Simulation summary

rhombohedral Cu2SnCl6 (R3), +3% biaxial strain in the (0001) plane by r2SCAN+D3(BJ) => E_strain 7.829 meV per atom, average in-plane normal stress (+ tensile, − compressive) 1.730 GPa
Hg7S3SeTe3 (R3m), on the lattice of Cd7S3SeTe3 by r2SCAN0+SOC (remark: doubtful: the k-mesh, or the interpolation on it, may be too coarse) => calculated Eg^dir 0.407 eV
orthorhombic Sc2InYN4 (Cmmm) by DFT-LDA (remark: doubtful) => harmonic average of the effective mass of holes over crystal directions 0.720 m_0
orthorhombic Cs2Rb3AgO2Te (Pmm2) by HSE06 hybrid DFT (remark: doubtful: it includes the strain energy of another functional's geometry) => enthalpy of mixing ΔH_mix from the P4/mmm end members Cs5AgO2Te and Rb5AgO2Te 3.921 meV per atom
MgCd2Se2Te (Cm) by r2SCAN meta-GGA => highest Γ-point phonon frequency of the simulation cell 278.7 cm^-1
orthorhombic Cu2GeSSe2 (Cmc21), +1.2% biaxial strain in the (010) plane by DFT (PBEsol) => V/N 20.3 Å³/atom
orthorhombic Sn5Ge4Si (Imm2), +1.5% shear strain between [001] and [100] by r2SCAN meta-GGA => density of states within about 0.2 eV of the Fermi energy 0.048 states/eV per atom, E_strain 0.823 meV per atom, shear stress τ 0.619 GPa
NaCuInGaTe4 (I-4) by PET-OMAD-S (machine-learned potential) => V/N 31.6 Å³/atom